Computed values

second transition state in the aqueous oxidation of the Si-Si bond of Si(SiH3)F2-SiH3 (a cluster model of silicon) by H2O2 with H3O⁺, 3 further explicit waters, etchant at 1 mol/L, its parts already together, multistep oxidation; at this point: Si-O forms, Si-Si breaks, O-O breaks and H transfer; B3LYP-D4/C-PCM; Si-Si distance (bond to the leaving group) 2.450 Å; magnitude of the imaginary frequency 325 cm-1
first transition state in the aqueous cleavage of the Si-Si bond of Si(OSiH3)(SiH3)(OH)-SiH3 (a cluster model of silicon with oxygen) by F⁻, 3 further explicit waters, etchant at 1 mol/L, associative path; at this point: Si-F forms; B3LYP-D4/C-PCM; Si-Si distance (bond to the leaving group) 2.350 Å; magnitude of the imaginary frequency 84 cm-1; Si-F distance (forming bond) 2.618 Å; angle between the forming bond and the bond to the leaving group 76 degrees